- Fe2(SO4)3 (space group R-3): r²SCAN calculated least direct gap 2.06 eV
- tetragonal Sr2CBi (space group I-42d): r²SCAN+rVV10 volume 29.5 Å³ per atom
- LuScO2 (space group R-3m): r²SCAN bulk modulus 131 GPa
- orthorhombic La17ZrZn17AlSi18 (space group Pmm2): r²SCAN bulk modulus 83 GPa
- Hf8HgZn2C6Bi (space group P21/m): r²SCAN formation energy -0.82 eV per atom
- orthorhombic Co5Pt4 (space group Cmcm): r²SCAN volume 13.1 Å³ per atom
- CaTi2O4-type MgAl2O4, substitutional N impurity at the O site (N_O): the study of a defect (r²SCAN, against HSE06's band edges) defect's formation energy in mid-gap, under the growth that favours it 0.70 eV
- trigonal Zn3Ga4Ge6N14 (space group P3): HSEsol calculated band gap 3.48 eV
- (2 1 0)-oriented orthorhombic ordered CdSe0.25S0.75 surface (space group Pmn21): r²SCAN+rVV10 surface energy 0.50 J/m²
- Mg2ZrO4 (space group C2/m): an optimally tuned hybrid with spin-orbit coupling calculated band gap 6.92 eV
- triclinic CdSn3O7 (space group P-1): r²SCAN shear modulus 64 GPa, Young's modulus 170 GPa
- (1 0 -1)-oriented monoclinic MgTa2C3 surface (space group C2/m): r²SCAN surface energy 1.41 J/m²